DFT-PBEsol predicts that tetragonal PbTiO3 [P4mm] (-1.2% uniaxial strain along [100]) has an energy relative to the unstrained cell of 0.598 meV/atom and a uniaxial stress, positive in tension of -1.319 GPa.
DFT (LDA) predicts that Ni4Hg3Sn3 [P2/m] (+0.75% biaxial strain in the (001) plane) has a volume of 17.0 Å³/atom.
DFT-PBE gives Ti2Ru3Al3 [P-4m2] (+0.8% biaxial strain in the (100) plane) a volume of 14.7 Å³/atom.
MACE-MPA-0 (machine-learned potential) predicts that SbTaO4 [Cmmm] has a shear modulus (Hill average) of 52.30 GPa, a Young's modulus (Hill average) of 140.7 GPa, a Poisson's ratio (Hill average) of 0.345, a longitudinal speed of sound in a polycrystal of 5.539 km/s, a transverse speed of sound in a polycrystal of 2.695 km/s and an elastic Debye temperature of 373.2 K.